crystal; symmetry; functional; wire-grid extinction ratio at 365 nm [dB]; wire-grid transmittance at 365 nm [%]
Sc3As2S; C2/m; Meep, on r2SCAN+rVV10; 24.3; 67